Computed values

HSE06 ΔSCF on r2SCAN+rVV10 geometries predicts that a C atom (bonded to 3 H and C; one of 2 alike) of intact adsorbed iPrOH on hydroxyl-covered m-HfO₂(1̄11) with terminal OH at 2.3/nm², bridging OH at 2.3/nm² and H₂O at 2.3/nm² (adsorbed at a surface density of 0.76 × 10¹⁴ per cm²) (remark: not checked against measurements) has a core-level C 1s binding-energy shift (relative to C bonded to 3 H and C in gaseous iPrOH, a mean over 2 such atoms) of -0.40 eV.
HSE06 ΔSCF on r2SCAN+rVV10 geometries predicts that a C atom (in a molecule with no bond to the surface; bonded to H and 2 C; one of 4 alike) of intact adsorbed benzotriazole on a-SiO₂ (4.1 OH/nm²) (adsorbed at a surface density of 0.69 × 10¹⁴ per cm²) (remark: not checked against measurements; one small patch, and a learned potential made the glass; the surface is metastable, as it has a lower form) has a core-level C 1s binding-energy shift (relative to C bonded to H and 2 C in gaseous benzotriazole, a mean over 4 such atoms) of -0.57 eV.